{"formula": "rutile germanium(IV) oxide", "sg": "P42/mnm, #136", "case": "F incorporated on the O sublattice neighboring an O vacancy defect, charge 0, spin 1/2, about C2v symmetry, nucleus: Ge with 4 O at 1.87 to 1.99 Å, with the most spin, mean of 2 alike", "xc": "r2SCAN on HSE06 geometries", "e²qQ/h of ⁷³Ge [MHz]": 53.2, "site spin magnetisation (Voronoi-cell integration) [electrons]": 0.266}